DFT results

Compound	Symmetry	Method	Result
CaAtCl	C2/m	r2SCAN+rVV10	hole DOS effective mass 3.1 mₑ; effective density of states for holes at T = 300 K 1.4e+20 cm^-3; E(VB) − E(VB−1) 0.17 eV
BaCuAs	P-6m2	r2SCAN+rVV10	C11 125 GPa; C12 37.7 GPa; C13 27.1 GPa; C33 108 GPa; C44 32.9 GPa
Ca3Ni4As4	Immm	r2SCAN	lightness in the CIE L*a*b* color space 72; CIELAB a* 3; CIELAB b* (+ yellow, − blue) 4; CIELAB chroma 5
LuYV2O8	I-4m2	r2SCAN	n(Lu 5d) per atom summed over filled states 1.1; occupied Lu 5d band centre relative to the VBM -2.65 eV; n(Lu 4f) per atom summed over filled states 14; occupied Lu 4f band centre relative to the VBM -1.57 eV; n(Y 4d) per atom summed over filled states 1.1; occupied Y 4d band centre relative to the VBM -2.61 eV
CsBC3ClF9	P2_13	r2SCAN	n(Cl 3p) per atom summed over filled states 5.3; occupied Cl 3p band centre relative to the VBM -1.00 eV; n(F 2p) per atom summed over filled states 5.4; occupied F 2p band centre relative to the VBM -4.27 eV
Ca4Ga3Sn	Pmm2	r2SCAN	tin electric field gradient (Vzz) -7.15 ×10²¹ V/m²; η of the EFG at Sn 0.48
Li3Ni2Fe2O8	P-1	r2SCAN+U	electron effective mass at 13° from [10−1] 0.59 mₑ; electron effective mass at 23° from [101] 0.74 mₑ; electron effective mass me* (8° off the b-axis) 1.2 mₑ
SrIn2I4	C2/m	r2SCAN	electronic band gap at the r2SCAN level without SOC 2.51 eV